Crystal  Space group  Theory  Range-separation parameter μ [Å⁻¹]
orthorhombic K$_2$TlCl$_3$  Immm  a fit to the RPA's screening (on r2SCAN's bands)  1.21
cubic KTl$_3$Cl$_4$  Pm$\bar{3}$m  a fit to the RPA's screening (on r2SCAN's bands)  1.16
cubic LiCaH$_3$  Pm$\bar{3}$m  a fit to the RPA's screening (on r2SCAN's bands)  1.26
KAlH4  C2/c  a fit to the RPA's screening (on r2SCAN's bands)  1.16